Calculated properties

Q: What does HSE06 give for AuPd2CoSn2 [P3m1] (remark: without LO-TO splitting)?
A: The highest-frequency Γ mode without LO–TO splitting is 203 cm^-1.

Q: What does PBEsol give for RhNiTi₂Al₄ [Imm2] (remark: without LO-TO splitting)?
A: The highest-frequency Γ mode without LO–TO splitting is 408 cm^-1.

Q: What does PET-OMat-S (machine-learned potential) give for PtNi₇B₄ [Cmm2] (remark: without LO-TO splitting)?
A: The highest-frequency Γ mode without LO–TO splitting is 533 cm^-1.

Task: estimate the HSE06 result for MoCoSi [F-43m] (remark: without LO-TO splitting).
Answer: highest-frequency Γ mode without LO–TO splitting 328 cm^-1

Task: estimate the SevenNet-l3i5 (machine-learned potential) result for Rb₂TiF₅ [P4/mmm] (remark: without LO-TO splitting).
Answer: highest-frequency Γ mode without LO–TO splitting 527 cm^-1

Task: estimate the r2SCAN result for ZrRuFeAl [F-43m] (remark: without LO-TO splitting).
Answer: highest-frequency Γ mode without LO–TO splitting 302 cm^-1

Q: What does MACE-MPA-0 (machine-learned potential) give for NaAgRuCl6 [P312] (remark: without LO-TO splitting)?
A: The highest-frequency Γ mode without LO–TO splitting is 294 cm^-1.

Task: estimate the rVV10 result for C₇H₈Se [P2₁] (at 2 GPa) (remark: without LO-TO splitting).
Answer: highest-frequency Γ mode without LO–TO splitting 3152 cm^-1